First-principles data

Calculations on the aqueous equilibrium [Ru(H2O)6]³⁺ + C2H3N3 ⇌ [Ru(C2H3N3)(H2O)5]³⁺ + H2O (ligand, in any protonation state: 1,2,4-triazole) with ωB97M-V/C-PCM//B3LYP-D4 with no outer waters (remark: the same calculation in ωB97M-V/SMD missed its lab check) yield a binding constant expressed as log10 K at 25 °C of 13.9.
With optB88-vdW//r2SCAN+rVV10, we obtain for the reaction AlMe2(OiPr) → AlMe(OiPr)* + Me* (AlMe2(OiPr) = isopropoxodimethylaluminium) at a full inhibitor layer of (dimethylamino)trimethylsilane (bound by SiMe3(NMe2) → SiC5H14N* + ½ H2; 1.9 per nm²) on bare Ru(0001) surface (simulation cell cross-section 1.57 nm²) (remark: not checked against measurements; the inhibitors move aside, over an unknown barrier) a reaction energy from the separated reactants to the adsorbed products of -1.28 eV.
With HSE06-D3(BJ)//r2SCAN+rVV10, we obtain for the etch step (*Si)SiH2Cl → *SiCl + SiH2(g) (SiH2 leaving) on Si(111), with one H on each top Si atom (1.15 nm² cell) (remark: r2SCAN+rVV10 missed its lab check on desorption) an energy change on reaction to the separated products of 3.01 eV.
Calculations on the aqueous reaction Si(NH$_{2}$)$_{3}$-N(SiH$_{3}$)$_{2}$ + H$_{2}$F$_{3}$⁻ (Si–N scission, SiN_x cluster model) (associative pathway, 3 additional explicit waters, etchant concentration 1 mol/L) with PBE0-D3(BJ)/SMD//B3LYP-D4 (remark: this method missed its lab check) yield a free energy of the pre-reaction complex with respect to the isolated reactants at 25 °C of -5.1 kJ mol⁻¹, a Gibbs free energy of the first transition state (Si-F bond formation) relative to the separated reactants at 25 °C of 27.6 kJ mol⁻¹, a ΔG for forming the first intermediate, an adduct, from the separate reactants at 25 °C of -26.1 kJ mol⁻¹, a ΔG(IM2) relative to isolated reactants (adduct, T = 25 °C) of 11.8 kJ mol⁻¹, a Gibbs free energy of TS3 (Si-N bond cleavage) relative to the separated reactants at 25 °C of 19.4 kJ mol⁻¹ and a ΔG(separated reactants → product complex) at 25 °C of -69.9 kJ mol⁻¹.
With r2SCAN+rVV10, we obtain for polar orthorhombic (Pca21) ZrO2 with Sc on 6.25% of the cation sites and compensating vacancies on 1.56% of the O sites ((111) film at +1% biaxial strain, one quasi-random Zr30Sc2O63 cell) a mean Z* of Sc of 3.95 e, a mean Z* of Zr of 5.35 e and a mean Z* of O of -2.67 e.
Calculations on non-polar orthorhombic (Pbcn) HfO2 with B on 6.25% of the cation sites and compensating vacancies on 1.56% of the O sites (stress-free, one quasi-random Hf30B2O63 cell) with DFT-r2SCAN (remark: not checked against measurements) yield a smallest pseudocubic lattice constant of 4.889 Å, a median of the three pseudocubic lattice parameters of 5.198 Å and a longest pseudocubic lattice parameter of 5.744 Å.
With r2SCAN+rVV10, we obtain for one H2 molecule on free-standing monolayer 1H-MoS2 with one Mo vacancy (dissociated and chemisorbed) (remark: one such state, which may not be the lowest) a net magnetic moment of 0.00 Bohr magnetons.
With DFT-PBEsol, we obtain for the band of the umbrella of CH3 bonded to O (2 modes per cell) at the reacting site after the step O-H* + SiPh(OMe)3 → O-SiPh(OMe)2* + MeOH on α-cristobalite SiO2(101) with 4.9 single silanols per nm² (1.6 nm² cell) (remark: not checked against measurements; the product may have lower forms) an infrared intensity per cell for polarization perpendicular to the surface of 4.4 km/mol.
Calculations on ZnO (P63mc) with Sn on 2.08% of the Zn sites (8.8×10²⁰ cm⁻³) (periodic array of neutral dopants, at the undoped r2SCAN lattice, no spin-orbit coupling) with DFT-r2SCAN (remark: not checked against measurements) yield a calculated average in-gap impurity band energy relative to the VBM of 1.54 eV, a calculated bottom of the impurity band in the band gap, measured from the valence band maximum of 0.91 eV, a calculated maximum energy of the in-gap impurity band (IB), referenced to E$_{v}$ of 1.70 eV, an occupancy of the in-gap impurity band of 100 %, a Sn contribution to the impurity band in the band gap of 20 % and a percentage of the dopant-induced band in the gap residing on the atoms next to tin of 37 %.
Calculations on the gas-phase dissociative electron attachment e⁻ + AsH2(iPr) → AsH2 + iPr⁻ with CCSD(T)//ωB97X-D3(BJ) (remark: not checked against measurements) yield a thermochemical threshold E$_{th}$(0 K) of 2.69 eV.
Calculations on the reaction aniline → NHPh* + H* (by N-H scission) on amorphous MoO3 with 4.1 OH per nm² (a model of molybdenum's native oxide) (1.46 nm² cell) with r2SCAN+rVV10 (remark: not checked against measurements; one patch of a glass that a learned potential made) yield a reaction energy from the separated reactants to the adsorbed products of -0.55 eV.
With DFT-r2SCAN, we obtain for substitutional Cu on the Mo sublattice at the (211) twin boundary in C11b MoSi$_{2}$ (one solute per 0.85 nm² of boundary area) (remark: not checked against measurements) an E$_{seg}$ at the most stable segregation site, relative to a substitutional site in bulk MoSi$_{2}$ (negative if bound) of -1.05 eV.
Calculations on the SiHFBr + Br channel of gas-phase SiHFBr$_{2}$ dissociation with B2GP-PLYP-D3(BJ)//ωB97X-D3(BJ) (remark: not checked against measurements) yield a dissociation energy at 0 K of 4.00 eV.
Calculations on the point defect Al$_{\mathrm{Y}}$ in cubic Y$_{2}$O$_{3}$ (most favourable atomic arrangement for each defect charge) with DFT-HSE06 (remark: the supercell may bias an open shell's anisotropy; not checked against measurements) yield an ε(+1/0) − E$_{VBM}$ at ΔV/V = -1.5% (hydrostatic) of 0.844 eV, an ε(+1/0) − E$_{VBM}$ at ΔV/V = +1.5% (hydrostatic) of 0.892 eV, a thermodynamic transition level +1/0 above the valence band edge for -2% biaxial strain on (001), in the most stable defect orientation of 0.847 eV, a thermodynamic transition level +1/0 above the valence band edge for +2% biaxial strain on (001), in the most stable defect orientation of 0.842 eV, a defect level E(+1/0) − E$_{v}$ in the most stable orientation, uniaxially stressed along [110] to -1% strain of 0.864 eV and a defect level E(+1/0) − E$_{v}$ in the most stable orientation, uniaxially stressed along [110] to +1% strain of 0.850 eV.
Calculations on the gas-phase dissociation SeCl(OEt)⁺ → Se(OEt) + Cl⁺ with ωB97M-V//ωB97X-D3(BJ) (remark: not checked against measurements) yield an energy of dissociation at 0 K of 7.07 eV.
With LC-ωPBE-D3(BJ)/SMD//B3LYP-D4, we obtain for the aqueous cleavage of the Zn-O bond of Zn(OH)(H2O)2-OZn(OH)(H2O)2 (a cluster model of an oxide of In, Ga, Zn or Sn, such as IGZO or ITO) by water (hydrolysis in pure water, 3 additional explicit water molecules) (remark: this method missed its lab check; includes the metal's uptake of water; the metal may hold too few waters; forms with a further bridge, which can be much lower, were left out) a free energy of the pre-reaction complex with respect to the isolated reactants at 25 °C of -10.5 kJ mol⁻¹, a relative Gibbs free energy of the Zn–O cleavage TS at 25 °C (separated reactants = 0) of 28.5 kJ mol⁻¹ and a ΔG(separated reactants → product complex) at 25 °C of -0.1 kJ mol⁻¹.